First-principles data

## thallium tin trichloride (TlSnCl3) (R-3), neutral Tl-on-Sn antisite (Tl_Sn), 30-atom cell, from the pure elements
PET-OMat-S (machine-learned potential) results
remark: doubtful: it includes the strain energy of another functional's geometry
formation enthalpy: 0.51 eV

## AgPd7Se2 (I4/mmm), neutral Pd vacancy (V_Pd) (12-fold site), 30-atom cell
r²SCAN+D3(BJ)-ATM results
density of electronic states g(E) within roughly 0.4 eV on either side of the Fermi level: 0.611 states/eV per atom

## HgCdMg2Se4 (Cm)
DFT-r2SCAN results
electron band mass: 0.15 m_e

## CrTi2CN2 (Immm), (001) facet, 13.3 Å film
r²SCAN+rVV10 results
remark: doubtful: it includes the strain energy of another functional's geometry
surface energy: 3.19 J m⁻²